{"compound": "short-circuited TiN(111)/wz-Zn₀.₆₇Mg₀.₃₃O(0001)/TiN(111) heterostructure with each electrode terminated by its N plane", "system": "rock-salt TiN strained to fit a film 8 cation layers thick, ordered alloy with the less common cation in zigzag chains, sharp interfaces, single domain, polarized away from the interface in question", "method": "r2SCAN+rVV10", "remark": "not checked against measurements; the electrode is strained by up to 6.1%; an electrode reconstructed", "N_contacts/A for Mg(film)–Ti(electrode) [per nm²]": 3.7, "minimum Mg(film)–Ti(electrode) interatomic distance d_min [Å]": 2.91, "⟨d⟩ of Mg(film)–Ti(electrode) contacts [Å]": 2.91}